HSE06 on r2SCAN geometries run on BP (space group F-43m, cubic), in tension along [110], other stresses relaxed (remark: the same calculation in r2SCAN missed its lab check; in r2SCAN an instability sets in before the peak) finished: theoretical tensile strength (estimated at the strain of the r2SCAN stress peak) = 48.9 GPa
DFT (PBEsol) run on Ru (space group P6_3/mmc, hexagonal), ordered alloy with chromium at a site fraction x = 1/16 on the ruthenium sublattice, neutral Ru15Cr cell of symmetry P-6m2, in tension along [0001], other stresses relaxed (remark: not checked against measurements; earlier instabilities weren't tested; the pure host has one before its peak) finished: ideal tensile strength σ_ideal at the first Cauchy stress maximum = 44.9 GPa, engineering tensile strain at peak stress = 11 %, change in ideal tensile strength relative to the pure host = -5.7 %
RPBE run on Al3Pd2 (space group P-3m1, trigonal), D513 structure, in tension along [2-1-10], other stresses relaxed (remark: the same calculation in r2SCAN missed its lab check; in r2SCAN an instability sets in before the peak) finished: ideal tensile strength σ_ideal at the first Cauchy stress maximum = 17.3 GPa
DFT (PBEsol) run on Ti (11-21)[1-100] STGB (hcp), pulled along its normal at 0 K with the lateral lattice held, 36-site bicrystal 5.1 Å across at its narrowest with boundaries 13 Å apart, 520 eV cutoff (remark: not checked against measurements; a lower structure of the boundary may exist; the cell's two boundaries interact; a rearranged structure's, as it gave way in part first, so it may depend much on the loading steps; usually a few % past an instability) finished: theoretical strength σth (maximum normal stress in tension) = 18.9 GPa
RPBE run on Bi substituting for Cu at the Σ9 (221)[1-10] symmetric tilt grain boundary in fcc Cu, one Bi atom per 0.39 nm² of boundary, pulled along its normal at 0 K with the lateral lattice held, 80-site bicrystal 5.1 Å across at its narrowest with boundaries 12 Å apart (remark: not checked against measurements; a rearranged structure's, as it gave way in part first, so it may depend much on the loading steps; usually a few % past an instability) finished: theoretical strength σth (maximum normal stress in tension) = 8.3 GPa
RPBE run on ZrO2 (space group Pca21), polar orthorhombic structure, axes b < c < a, in tension along [001], other stresses relaxed (remark: the same calculation in r2SCAN missed its lab check; the functionals may not fail in the same way; the crystal gives way abruptly) finished: ideal tensile strength σ_ideal at the first Cauchy stress maximum = 12.1 GPa
DFT (r2SCAN) run on SiC (space group P63mc), 6H polytype, in tension along [10-10], other stresses relaxed (remark: this method missed its lab check) finished: ideal tensile strength σ_ideal at the first Cauchy stress maximum = 52.7 GPa, normalised ideal strength σid/E = 0.106
DFT (r2SCAN) run on ClNa (space group Fm-3m, cubic), in tension along [100], other stresses relaxed (remark: this method missed its lab check; in r2SCAN an instability sets in before the peak) finished: ideal tensile strength σ_ideal at the first Cauchy stress maximum = 3.23 GPa, normalised ideal strength σid/E = 0.058
DFT (PBEsol) run on IrAl3 (space group P63/mmc), Na3As-type structure, in tension along [0001], other stresses relaxed (remark: the same calculation in r2SCAN missed its lab check) finished: ideal tensile strength σ_ideal at the first Cauchy stress maximum = 25.0 GPa
RPBE run on InP (space group F-43m, cubic), ordered alloy with tin at a site fraction x = 1/8 on the indium sublattice, neutral In7SnP8 cell of symmetry F-43m, in tension along [111], other stresses relaxed (remark: not checked against measurements; earlier instabilities weren't tested) finished: ideal tensile strength σ_ideal at the first Cauchy stress maximum = 8.41 GPa, engineering tensile strain at peak stress = 16 %, change in ideal tensile strength relative to the pure host = -9.5 %
DFT (r2SCAN) run on RuSi (space group Pm-3m, cubic), under a constant hydrostatic pressure of 4 GPa, in tension along [100], other stresses relaxed, stress and strain counted from the hydrostatic state (remark: not checked against measurements; in r2SCAN an instability sets in before the peak) finished: ideal tensile strength σ_ideal at the first Cauchy stress maximum = 31.0 GPa, engineering tensile strain at peak stress = 10.9 %